First-principles data

We ran rev-vdW-DF2 on CH3CH2O on Ru(0001) precovered with C10H14 (p-cymene) at 0.6 per nm² (1.59 nm² cell, cymene: p-cymene) (remark: this method missed its lab check on clean surfaces; the clean surface's cell may differ in width) and found that its change in adsorption energy from the clean surface (positive if weaker) is 0.09 eV. When SiH3Cl adsorbed on Si-terminated Mo3Si(110) precovered with 8.9 Cl per nm² (A = 1.35 nm²) is calculated with r2SCAN+rVV10//rev-vdW-DF2 (remark: the same calculation in rev-vdW-DF2 missed its lab check on clean surfaces; it binds differently on the clean surface), the change in adsorption energy from the clean surface (positive if weaker) is 1.36 eV. We ran RPBE//rev-vdW-DF2 on SiH3N(CH3)2* on Ni/Si-terminated NiSi(111) bearing 1.9 pre-adsorbed 1-dimethylamino-2-propoxide (dmap) ligands per nm² (1.54 nm² cell, dmap: 1-dimethylamino-2-propoxide) (remark: the same calculation in rev-vdW-DF2 missed its lab check on clean surfaces; an adsorbed state may be short-lived; it may split as it lands; the layer has a lower arrangement that the search missed; the clean surface's cell may differ in width; it binds differently on the clean surface) and found that its change in adsorption energy from the clean surface (positive if weaker) is -0.06 eV. We ran RPBE//rev-vdW-DF2 on the Al(CH3)2 adsorbate on the RhAl(110) slab with mixed Al–Rh termination and a pre-existing F adlayer of 11.9 atoms/nm² (A = 1.01 nm²) (remark: the same calculation in rev-vdW-DF2 missed its lab check on clean surfaces; the surface itself rearranges; the layer rearranges into a lower form than its reference; an adsorbed state may be short-lived; the layer has a lower arrangement that the search missed; may include a further rebuilding of the surface; it binds differently on the clean surface) and found that its change in adsorption energy from the clean surface (positive if weaker) is -1.37 eV. When MoO2I2 adsorbed on Mo(110) precovered with 10.7 NH per nm² (1.12 nm² cell) is calculated with r2SCAN+rVV10//rev-vdW-DF2 (remark: the same calculation in rev-vdW-DF2 missed its lab check on clean surfaces; the layer rearranges into a higher form than its reference, and a lower one may exist; it may split as it lands), the change in adsorption energy from the clean surface (positive if weaker) is 3.50 eV. We ran r2SCAN+rVV10//rev-vdW-DF2 on Co(iPr-dad)2 adsorbed on Co/Si-terminated CoSi(100) precovered with 5.1 Cl per nm² (1.56 nm² cell, iPr-dad: 1,4-diisopropyl-1,4-diazabutadiene) (remark: the same calculation in rev-vdW-DF2 missed its lab check on clean surfaces; the energy of spin polarization is rev-vdW-DF2's; the slab's lower magnetic state isn't used; it binds differently on the clean surface) and found that its change in adsorption energy from the clean surface (positive if weaker) is 0.42 eV. When SiH2I2 at Ni-terminated Ni2Si(100) (δ phase, b < a < c axis convention) precovered by 5.7 CO per nm² (A = 1.05 nm²) is calculated with optB88-vdW//rev-vdW-DF2 (remark: the same calculation in rev-vdW-DF2 missed its lab check on clean surfaces; the layer rearranges into a higher form than its reference, and a lower one may exist; it may split as it lands; an adsorbate has partly split; an adsorbed state may be short-lived), the change in adsorption energy from the clean surface (positive if weaker) is 0.85 eV. We ran RPBE//rev-vdW-DF2 on MoO2Cl2 adsorbed at 4.0 N(CH3)2 nm⁻² precoverage on the Si-terminated tetragonal MoSi2(112) surface (A = 1.24 nm²) (remark: the same calculation in rev-vdW-DF2 missed its lab check on clean surfaces; the surface itself rearranges; it may split as it lands; an adsorbed state may be short-lived) and found that its change in adsorption energy from the clean surface (positive if weaker) is 1.29 eV. When Al(CH3CH(CH2)CH3)3 adsorbed on Al-terminated RuAl(100) precovered with 14.9 Al per nm² (A = 1.61 nm²) is calculated with rev-vdW-DF2 (remark: this method missed its lab check on clean surfaces; an adsorbed state may be short-lived; the layer is metastable; the clean surface was searched harder than the layer; it binds differently on the clean surface), the change in adsorption energy from the clean surface (positive if weaker) is 0.49 eV. When HCOOH adsorbed on the (211) face of iridium already covered with 1.6 cyclopentadienyl ligands per square nanometer (A = 1.82 nm²) is calculated with r2SCAN+rVV10//rev-vdW-DF2 (remark: the same calculation in rev-vdW-DF2 missed its lab check on clean surfaces; the clean surface's cell may differ in width), the change in adsorption energy from the clean surface (positive if weaker) is 0.06 eV. When Rh(acac)(cod) adsorbed on Rh(211) precovered with 7.9 NH per nm² (1.78 nm² cell, acac: acetylacetonate, cod: 1,5-cyclooctadiene) is calculated with optB88-vdW//rev-vdW-DF2 (remark: the same calculation in rev-vdW-DF2 missed its lab check on clean surfaces; it binds differently on the clean surface), the change in adsorption energy from the clean surface (positive if weaker) is 1.82 eV. We ran optB88-vdW//rev-vdW-DF2 on TaF4 on Si-terminated TaSi2(10-12) with 15.7 preadsorbed Si atoms per nm² (A = 1.53 nm²) (remark: the same calculation in rev-vdW-DF2 missed its lab check on clean surfaces; the surface itself rearranges; the layer rearranges into a lower form than its reference; the layer is metastable; the clean surface was searched harder than the layer) and found that its change in adsorption energy from the clean surface (positive if weaker) is 0.50 eV. We ran optB88-vdW//rev-vdW-DF2 on Pt(CH3)3Cp adsorbed on Si-terminated PtSi(011) (axes b < a < c) precovered with 5.7 Cl per nm² (1.58 nm² cell) (remark: the same calculation in rev-vdW-DF2 missed its lab check on clean surfaces; it binds differently on the clean surface) and found that its change in adsorption energy from the clean surface (positive if weaker) is 0.31 eV. When SiHCl3 adsorbed on Si-terminated C54-TiSi2(111) precovered with 8.8 Br per nm² (1.36 nm² cell) is calculated with rev-vdW-DF2 (remark: this method missed its lab check on clean surfaces; the surface itself rearranges; a pose with a barely broken bond is lower; an adsorbed state may be short-lived; the layer has a lower arrangement that the search missed; the search may have missed a lower arrangement of the layer; may include a further rebuilding of the surface; the layer is metastable), the change in adsorption energy from the clean surface (positive if weaker) is 0.01 eV. We ran r2SCAN+rVV10//rev-vdW-DF2 on TaI5 adsorbed on Al-terminated Al3Ta(110) precovered with 5.0 C2H5 per nm² (1.4 nm² cell) (remark: the same calculation in rev-vdW-DF2 missed its lab check on clean surfaces; an adsorbed state may be short-lived; it binds differently on the clean surface) and found that its change in adsorption energy from the clean surface (positive if weaker) is 2.17 eV. When WOCl4 adsorbed on the O-precovered (12.1 nm⁻²), Si-terminated (112) surface of tetragonal WSi2 (A = 1.24 nm²) is calculated with rev-vdW-DF2 (remark: this method missed its lab check on clean surfaces; the surface itself rearranges; it may split as it lands; an adsorbed state may be short-lived; may include a further rebuilding of the surface; the clean surface was searched harder than the layer; it binds differently on the clean surface), the change in adsorption energy from the clean surface (positive if weaker) is 1.01 eV.